| Compound | Space group | Case | Method | Result |
|---|---|---|---|---|
| trigonal AlB₅N₆ | P3m1, #156 | +0.75% (0001) biaxial strain | PET-OMAD-S (machine-learned potential) | volume 6.7 Å³/atom |
| tetragonal AuPtCa₂N | P4/mmm, #123 | - | r2SCAN meta-GGA | density of states within about 0.2 eV of the Fermi level 0.438 states/eV per atom; Drude plasma energy (mean over directions) 4.537 eV; Drude plasma energy (in the basal plane) 3.244 eV; Drude plasma energy (along c) 6.381 eV; resistivity times mean free path, ρλ (mean over directions) 15.37 10⁻¹⁶ Ω m²; resistivity times mean free path, ρλ (in the basal plane) 30.46 10⁻¹⁶ Ω m² |